Simulation summary

| crystal | symmetry | case | method | remark | result | observed |
|---|---|---|---|---|---|---|
| Co2Al5 | R-3m | spins ferromagnetic | PBEsol | - | average DOS within approximately ±0.4 eV of the Fermi level 0.631 states/eV per atom; degree of spin polarisation around EF -16.75 %; largest single-site spin moment (m_max) 0.547 μ_B | - |
| CrMo11 | Cmmm | cell parameters taken from V11Cr | PBEsol | - | average DOS within approximately ±0.4 eV of the Fermi level 0.612 states/eV per atom | - |
| Al6NiTi | C2/m | C2/m ordering, 83% unlike pairs | HSE12s | - | average DOS within approximately ±0.4 eV of the Fermi level 0.312 states/eV per atom | - |
| Al6PdCo5 | Cmmm | - | LAK | - | average DOS within approximately ±0.4 eV of the Fermi level 0.397 states/eV per atom; degree of spin polarisation around EF 25.35 %; largest single-site spin moment (m_max) 0.883 μ_B | - |
| NiSc2C4 | Ibam | - | BLYP | - | average DOS within approximately ±0.4 eV of the Fermi level 0.274 states/eV per atom | - |
| TiCr2AlC2 | P63/mmc | -2% uniaxial strain along [0001] | r2SCAN | - | average DOS within approximately ±0.4 eV of the Fermi level 0.507 states/eV per atom; degree of spin polarisation around EF 33.74 %; largest single-site spin moment (m_max) 1.623 μ_B | - |
| ZrW3S6Te2 | Imm2 | ε_[001] = +1%, uniaxial | rVV10 | - | average DOS within approximately ±0.4 eV of the Fermi level 0.435 states/eV per atom; strain-induced change in total energy 0.943 meV/atom; uniaxial tensile stress (negative in compression) 1.424 GPa | - |
| Lu2Br5 | P21/m | -3% uniaxial strain along [010] | rVV10 | doubtful: the average over energy may be far from the value at the Fermi level itself, and can even change the other way | average DOS within approximately ±0.4 eV of the Fermi level 0.362 states/eV per atom | - |
| Mo2NbSnS8 | Amm2 | -2.4% uniaxial strain along [001], other dimensions held | HSE06+D3(BJ) | - | average DOS within approximately ±0.4 eV of the Fermi level 0.241 states/eV per atom; strain-induced change in total energy 5.632 meV/atom; uniaxial tensile stress (negative in compression) -4.319 GPa | - |
| MoSeTe | Pm | under biaxial strain of -0.5% in the (001) plane | r²SCAN+D3(BJ) | - | average DOS within approximately ±0.4 eV of the Fermi level 0.269 states/eV per atom; strain-induced change in total energy 0.634 meV/atom; mean in-plane stress σ∥ (positive = tensile) -0.852 GPa | - |
| VNbN2 | Pmm2 | - | r2SCAN | - | average DOS within approximately ±0.4 eV of the Fermi level 0.158 states/eV per atom; relative energy E_rel (reference: Imm2 ordering) 21.50 meV/atom | - |
| WV2SnS8 | P2/m | - | LDA | - | average DOS within approximately ±0.4 eV of the Fermi level 0.673 states/eV per atom; degree of spin polarisation around EF 25.69 %; largest single-site spin moment (m_max) 1.006 μ_B | - |
| Bi4InSe7 | P-3m1 | under biaxial strain of +1% in the (0001) plane | LDA | doubtful: the average over energy may be far from the value at the Fermi level itself, and can even change the other way | average DOS within approximately ±0.4 eV of the Fermi level 0.249 states/eV per atom | - |
| Ni3Ag6InSb | Cm | - | SOGGA | - | average DOS within approximately ±0.4 eV of the Fermi level 0.540 states/eV per atom | - |
| SnSb | Pmna | - | optB88-vdW | - | average DOS within approximately ±0.4 eV of the Fermi level 0.504 states/eV per atom | - |
| Ni4PtCoW6 | Amm2 | under biaxial strain of -3% in the (100) plane | HSE06 | - | average DOS within approximately ±0.4 eV of the Fermi level 0.517 states/eV per atom; strain-induced change in total energy 51.59 meV/atom; mean in-plane stress σ∥ (positive = tensile) -21.78 GPa | - |
| BiSn2Pd8 | C2/m | - | r2SCAN | - | average DOS within approximately ±0.4 eV of the Fermi level 0.424 states/eV per atom | - |
| magnetite (Fe3O4) | Fd-3m | +1% uniaxial strain along [110] | r2SCAN | - | average DOS within approximately ±0.4 eV of the Fermi level 0.417 states/eV per atom; degree of spin polarisation around EF -69.06 %; largest single-site spin moment (m_max) 3.826 μ_B; strain-induced change in total energy -1.969 meV/atom; uniaxial tensile stress (negative in compression) 0.259 GPa | unstrained Fe3O4 (Fd-3m): ordered moment 3.7 μB (powder, for Fe, 298 K, B (octahedral) site, room temperature uncertain) |
| Si7C6Ge | R3m | at 2 GPa | LDA | doubtful: the average over energy may be far from the value at the Fermi level itself, and can even change the other way | average DOS within approximately ±0.4 eV of the Fermi level 0.122 states/eV per atom | - |
| Ti3Si3CN5 | P3m1 | - | TASK | - | average DOS within approximately ±0.4 eV of the Fermi level 0.239 states/eV per atom | - |
| PtSn2VS8 | P2/m | - | rev-vdW-DF2 | - | average DOS within approximately ±0.4 eV of the Fermi level 0.305 states/eV per atom; degree of spin polarisation around EF 55.51 %; largest single-site spin moment (m_max) 1.117 μ_B | - |
| Sc4Co2PdZn | R-3m | no spin | vdW-DF2 | - | average DOS within approximately ±0.4 eV of the Fermi level 0.706 states/eV per atom | - |
| Ir7Nb5 | Pmm2 | - | LDA | - | average DOS within approximately ±0.4 eV of the Fermi level 0.829 states/eV per atom | - |
| Sn3CuAu3 | R-3 | - | r2SCAN | - | average DOS within approximately ±0.4 eV of the Fermi level 0.327 states/eV per atom | - |
| Y6As2SbBi3 | C2/m | - | rev-vdW-DF2 | - | average DOS within approximately ±0.4 eV of the Fermi level 0.176 states/eV per atom | - |
| Pt2Sn3Se10 | P-3m1 | under biaxial strain of -1% in the (0001) plane | r²SCAN+D3(BJ) | - | average DOS within approximately ±0.4 eV of the Fermi level 0.086 states/eV per atom; strain-induced change in total energy 2.291 meV/atom; mean in-plane stress σ∥ (positive = tensile) -1.551 GPa | - |
| Pt3MnLa2As4 | P-4m2 | spin-paired calculation | LDA | - | average DOS within approximately ±0.4 eV of the Fermi level 0.706 states/eV per atom | - |
| Pt4Cu3AgSb8 | P-3m1 | on the lattice of Pt4Cu3AgBi8 | PBEsol | - | average DOS within approximately ±0.4 eV of the Fermi level 0.415 states/eV per atom | - |
| BiCrS2 | C2/m | - | r2SCAN | - | average DOS within approximately ±0.4 eV of the Fermi level 0.131 states/eV per atom; largest single-site spin moment (m_max) 2.869 μ_B | - |
| Mo2VSi3C6 | P3m1 | ε_[1-100] = +3%, uniaxial | SCAN | - | average DOS within approximately ±0.4 eV of the Fermi level 0.293 states/eV per atom | - |
| HfTi2CrC2N2 | Cm | Cm ordering, 42% unlike pairs | r2SCAN | - | average DOS within approximately ±0.4 eV of the Fermi level 0.208 states/eV per atom; degree of spin polarisation around EF -30.54 %; largest single-site spin moment (m_max) 2.622 μ_B; energy difference ΔE with respect to the Cm arrangement having 29% dissimilar-atom pairs -14.69 meV/atom | - |
| Bi4Rh3CoP4 | P1 | under biaxial strain of -1% in the (100) plane | r2SCAN | doubtful: the average over energy may be far from the value at the Fermi level itself, and can even change the other way | average DOS within approximately ±0.4 eV of the Fermi level 0.203 states/eV per atom | - |